{"compound": "(201)-oriented pyrite-type SnN2 surface", "method": "r2SCAN+rVV10", "surface energy per unit area [J/m²]": 2.17}
{"compound": "BaCN2", "space_group": "R3c", "system": "(41-50) surface", "method": "DFT (r2SCAN)", "surface energy per unit area [J/m²]": 0.28}
{"compound": "(110)-oriented orthorhombic Bi2NiSm5 surface", "space_group": "Pbam", "system": "non-spin-polarized", "method": "DFT (r2SCAN)", "surface energy per unit area [J/m²]": 0.92}
{"compound": "Ag2ZnSiS4", "space_group": "Pc", "system": "(10-2) surface", "method": "DFT (r2SCAN)", "surface energy per unit area [J/m²]": 0.44}
{"compound": "(12-1)-oriented triclinic Sr10As2Se7 surface", "space_group": "P-1", "method": "DFT (r2SCAN)", "remark": "perhaps lowered by a distortion", "surface energy per unit area [J/m²]": 0.68}
{"compound": "Sr2La2Sc2O7S", "space_group": "Cmmm", "system": "(001) surface", "method": "DFT (r2SCAN)", "surface energy per unit area [J/m²]": 0.59}
{"compound": "(001)-oriented triclinic CsC8Te surface", "space_group": "P-1", "method": "r2SCAN+rVV10", "surface energy per unit area [J/m²]": 0.19}
{"compound": "(103)-oriented tetragonal thallium fluoride surface", "space_group": "P4/nmm", "method": "DFT (r2SCAN)", "surface energy per unit area [J/m²]": 0.12}